{"compound": "C6Al2Cl10N2S4", "space_group": "No. 2", "system": "at 1 GPa", "method": "rVV10", "lowest q = 0 optical phonon frequency ν_opt (minus sign if imaginary) [cm-1]": 36.37}